Calculated properties

At the r2SCAN+rVV10 level, Ag2MnAlSe4 (space group I-4) shows a ħω_p of 1.81 eV, a root-mean-square Fermi velocity of 2.65 ×10⁵ m/s, a product of electrical resistivity ρ and carrier mean free path λ of 46.1 ×10⁻¹⁶ Ω m², a lowest Drude plasma frequency of 1.78 eV, an ω<sub>p</sub>,max of 1.82 eV and a resistivity–mean free path product along the best axis of 43.8 ×10⁻¹⁶ Ω m².
According to r²SCAN, monoclinic Li<sub>3</sub>U<sub>2</sub>PuS<sub>6</sub> (space group C2/m, #12) has a ħω_p of 1.04 eV, a root-mean-square Fermi velocity of 2.07 ×10⁵ m/s, a product of electrical resistivity ρ and carrier mean free path λ of 106 ×10⁻¹⁶ Ω m², a lowest Drude plasma frequency of 0.62 eV, an ω<sub>p</sub>,max of 1.44 eV and a resistivity–mean free path product along the best axis of 62.1 ×10⁻¹⁶ Ω m².
According to r²SCAN, orthorhombic Sc<sub>2</sub>ZrZn<sub>2</sub> (space group Cmcm, #63) has a ħω_p of 2.73 eV, a root-mean-square Fermi velocity of 2.49 ×10⁵ m/s, a product of electrical resistivity ρ and carrier mean free path λ of 17.9 ×10⁻¹⁶ Ω m², a lowest Drude plasma frequency of 1.74 eV, an ω<sub>p</sub>,max of 3.28 eV and a resistivity–mean free path product along the best axis of 13.0 ×10⁻¹⁶ Ω m².
According to r²SCAN, tetragonal RuRhPd (space group P4/nmm, #129) has a ħω_p of 6.65 eV, a root-mean-square Fermi velocity of 4.53 ×10⁵ m/s, a product of electrical resistivity ρ and carrier mean free path λ of 5.48 ×10⁻¹⁶ Ω m², a lowest Drude plasma frequency of 4.58 eV, an ω<sub>p</sub>,max of 7.48 eV and a resistivity–mean free path product along the best axis of 4.37 ×10⁻¹⁶ Ω m².